Computed values

hexagonal Y₂CSb (P6₃/mmc) by r2SCAN -> mean interband ε2 from 800 to 2500 nm 14
monoclinic Cu₅Au₂ (C2/m) by r2SCAN -> mean interband ε2 from 800 to 2500 nm 13
orthorhombic TaCoNiRh (Pmmm) by r2SCAN -> mean interband ε2 from 800 to 2500 nm 25
tetragonal Pd₃PtAu₄ (I4/mmm) by r2SCAN -> mean interband ε2 from 800 to 2500 nm 28